Simulation summary

| compound | symmetry | functional | D(E) averaged from about 0.4 eV below to about 0.4 eV above EF [states/eV per atom] | spin polarization P close to the Fermi level [%] | maximum site-projected spin moment [Bohr magnetons] |
|---|---|---|---|---|---|
| NiPd2 | I4/mmm, #139 | DFT (PBEsol) | 1.481 | -46.31 | 0.839 |